Simulation summary

Formula  System  Method  Remark  ²⁷Al nuclear quadrupole coupling constant (NQCC) [MHz]
aluminum nitride  W incorporated on the Al sublattice, charge -1, spin 2, about Cs symmetry, nucleus: Al with 4 N at 1.85 to 1.91 Å, 3.07 Å from the atom with the most spin  DD-PBE0 on HSE06 geometries  sensitive to the k-mesh; the sign means little, as η is near 1  -2.08